crystal  space group  case  theory  remark  energy of cleavage [J m⁻²]
rhombohedral UNa2I6  R-3  free-standing 2D crystal, 2-layer  r²SCAN+D3(BJ)  doubtful: the reference from which the result counts may be unsound  0.0
Li2IrCl6  R-3  sheet, 1 layer  rVV10  -  0.3